TiMoSiGe (No. 25); DFT (PBEsol); bulk modulus: 167 GPa
SnGeAs2Se2 (No. 52); PET-OMat-S+D3(BJ) (machine-learned potential); bulk modulus: 28 GPa
LiTaRuSi (F-43m); DFT (PBEsol); bulk modulus: 202 GPa
Cs2TlInI4 (No. 10); DFT (LDA); bulk modulus: 18 GPa
V6RhSi (No. 200); HISS; bulk modulus: 243 GPa
Ti6Al2O (Fm-3m); hybrid DFT (HSE06); bulk modulus: 148 GPa
ordered Mo0.75W0.25C (No. 8); PET-OMat-S (machine-learned potential); bulk modulus: 182 GPa
Ta2Al5Co (No. 65); DFT (PBEsol) (remark: not the ground state); bulk modulus: 144 GPa
In4AlP4As (No. 44); DFT (PBEsol); bulk modulus: 68 GPa
MgPb2S2Se (No. 71); DFT (PBEsol); bulk modulus: 61 GPa
AgTlS (No. 187); DFT (PBEsol); bulk modulus: 48 GPa
Rb2SeSO5 (No. 1); MACE-MPA-0 (machine-learned potential); bulk modulus: 8 GPa
InB3P2Sb2 (No. 115); hybrid DFT (HSE06); bulk modulus: 105 GPa
HfSnPtS6 (No. 156); rVV10; bulk modulus: 43 GPa
YGe2TaO8 (No. 82); DFT (PBEsol); bulk modulus: 213 GPa
BiSbIn2O6 (No. 31); DFT (PBEsol); bulk modulus: 131 GPa